{"compound": "tetragonal Pt2NiCu3", "space_group": "No. 141", "system": "(001) surface, film thickness 5.5 Å", "method": "HSE06", "spin polarisation near the Fermi level [%]": -27.48, "largest spin moment on one atom [μB]": 1.522}
{"compound": "cubic Rb2LiVF6", "space_group": "No. 225", "system": "nickel substituting for vanadium (Ni_V), 1 in every 4 substituted", "method": "r²SCAN", "spin polarisation near the Fermi level [%]": 99.64}